monoclinic ordered Ga$_{0.625}$Al$_{0.375}$P (Pm), neutral vacant aluminum site (site 1 of 3), calculated in a cell of 32 atoms / r²SCAN (remark: doubtful: the moment doesn't fit the electron count, so bands are partly filled on this k-mesh) / net μ$_{spin}$ per cell: 1.111 μ_B / largest local magnetic moment (spin contribution): 0.384 μ_B
monoclinic Na$_2$LiCa$_6$N$_3$Te$_3$ (C2/m) / PET-OMAD-S+D3(BJ) (machine-learned potential) / incompressibility: 59 GPa
tetragonal Ag$_2$AuVS$_4$ (I-42m) / GGA-PBEsol / lowest Γ-point phonon frequency excluding acoustic modes (imaginary reported as negative): 12.79 1/cm
Ba4Sr3Ca2 (C2/m), (010) surface, 13.3 Å film / r²SCAN / surface energy: 0.37 J/m2
orthorhombic In$_3$Ag$_5$ (Amm2) / HSE / formation energy per atom: -0.06 eV/atom
tetragonal Ti$_2$Ag (I4/mmm), substitutional iridium on the titanium site, 1 out of 18 / r²SCAN (remark: doubtful: this method may have relaxed the cell to another structure than the given one) / electronic DOS in a window of about ±0.4 eV centered on the Fermi energy: 0.801 states/eV per atom
PtV$_2$Te$_6$, substitutional antimony on the tellurium site (next to 1 Pt and 2 V) in a sheet, 1 out of 18 / HSE / E$_{vac}$ − E$_F$: 5.22 eV
tetragonal CaPd$_2$In$_7$ (I4/mmm), neutral vacant palladium site, 30-site supercell, all Δμ = 0 relative to the elemental phases / HSE (remark: doubtful: it includes the strain energy of another functional's geometry) / E$_{form}$: 2.11 eV
orthorhombic CsPSSe$_2$ (Immm), (110) slab, 17.0 Å slab / DFT-LDA / E$_{vac}$ − E$_{VBM}$: 4.86 eV
trigonal ordered Mg$_{0.5}$Zn$_{1.5}$RhSi (P3m1) / r²SCAN / lattice parameter along the a axis: 4.061 Å / c-axis lattice parameter: 8.342 Å
beta-iron monoboride (Pnma), (001) slab, 7.9 Å slab / r²SCAN (remark: doubtful) / E$_{vac}$ − E$_F$: 4.62 eV [measured: FeB (Pnma): work function 3.6 eV]
orthorhombic dimagnesium silicate (Fddd), (001) slab, 5.4 Å slab / rigid-ion Morse (force field) / surface energy: 1.35 J/m2
Ti5C3P2 (R-3m), neutral P-on-C antisite (site 2 of 2), 40-atom cell, from the pure elements / PET-OMAD-S (machine-learned potential) / E$_{form}$: 0.59 eV
monoclinic Nb$_3$B$_4$ (C2/m) / optB88-vdW / electronic DOS in a window of about ±0.4 eV centered on the Fermi energy: 0.304 states/eV per atom
TiWB2 (Pmc21) / PET-OMAD-S (machine-learned potential) (remark: without LO-TO splitting) / highest-frequency Γ mode without LO–TO splitting: 669 1/cm
In8Te3Se4S (Pm), neutral S-on-Te antisite (site 1 of 3), 32-atom cell, from the pure elements / rVV10 / E$_{form}$: -0.59 eV
tetragonal Zr$_8$Si (I4/mmm) / rMS-RPBEl (remark: doubtful: it includes the strain energy of another functional's geometry) / formation energy per atom: -0.15 eV/atom
tetragonal Cu$_2$CdSnTe$_4$ (I-42m), substitutional manganese on the cadmium site, 1 out of 4 / PET-OMat-S (machine-learned potential) / substitution energy: 0.66 eV
orthorhombic Au$_2$SnBi (Pmmn), (100) slab, 11.0 Å slab / HSE / E$_{vac}$ − E$_F$: 4.37 eV
cubic Rb$_2$MnI$_6$ (Fm-3m), (111) slab, 19.2 Å slab / HSE / calculated energy gap: 0.00 eV
NbMo3Se7Te (P1), W substituting for Mo (next to 5 Se and 1 Te), 1 in 6 / r2SCAN+D3(BJ) / substitution energy: 0.44 eV
Ba2CuAuO4 (P4/mmm), neutral Cu vacancy, 32-atom cell, from the pure elements / HSE (remark: doubtful: it includes the strain energy of another functional's geometry) / E$_{form}$: 3.24 eV
Sc2PtPd (P4/mmm), Mn substituting for Sc, 1 in 16 / GGA-PBEsol / electronic DOS in a window of about ±0.4 eV centered on the Fermi energy: 0.653 states/eV per atom / spin polarization ratio near the Fermi energy: -3.85 % / net μ$_{spin}$ per cell: 4.467 μ_B / largest local magnetic moment (spin contribution): 4.049 μ_B
tetragonal Hf$_4$VN$_4$ (I4/m), (100) slab, 10.3 Å slab / HSE (remark: doubtful: it includes the strain energy of another functional's geometry) / surface energy: 2.05 J/m2